{"compound": "Li₂PbSiSe₄", "space_group": "#8", "method": "r²SCAN shifted to the HSE06 gap", "n at 589 nm along the indicatrix axis 56° from the crystallographic c axis": 2.97, "RI at 589 nm (vibration direction 16° from a)": 3.04, "b-axis refractive index at 589 nm": 3.10}